compound & case & method & remark & (+2/+1) charge transition level above the VBM of 4H-SiC [eV] & ε(+2/+1) relative to the conduction band minimum of 4H-SiC, measured downward [eV] & E_t − E_v (+2/+1), a-SiO2 [eV] & E_C − E_t (+2/+1, a-SiO2) [eV] & (0/-1) charge transition level above the VBM of 4H-SiC [eV] & ε(0/-1) relative to the conduction band minimum of 4H-SiC, measured downward [eV] \\
\hline
Si replacing C near the SiO2/4H-SiC interfaces on both polar faces (model 3) & SiO2 on C-face 4H-SiC(000-1), interface 2, 3.0 Å deep in the 4H-SiC, site with 4 Si neighbours & HSE & one site in one model; one charge is only metastable; this method missed its lab check & -0.23 & 3.36 & 2.45 & 5.02 & 3.28 & -0.14 \\